First-principles data

crystal & symmetry & case & functional & result \\
\hline
TaPt$_{7}$ & C2/m, #12 & - & LDA & near-Fermi-level density of states (DOS, window half-width ≈ 0.2 eV) 0.722 states/eV per atom \\
Ta$_{2}$MnIn & P4/mmm, #123 & - & r²SCAN & near-Fermi-level density of states (DOS, window half-width ≈ 0.2 eV) 0.576 states/eV per atom; elastic stiffness c11 365.3 GPa; elastic stiffness c12 88.38 GPa; elastic stiffness c13 94.35 GPa; elastic stiffness c33 259.2 GPa; Poisson's ratio from the Hill-averaged bulk and shear moduli 0.305 \\
ScRh$_{4}$Ga$_{3}$ & Pmmm, #47 & - & MS-PBEl & near-Fermi-level density of states (DOS, window half-width ≈ 0.2 eV) 0.308 states/eV per atom \\
ZrAl2N & Cmmm & on the lattice of ZrTi2N & HSE03 & near-Fermi-level density of states (DOS, window half-width ≈ 0.2 eV) 0.414 states/eV per atom; average Fermi velocity 5.937 10⁵ m/s \\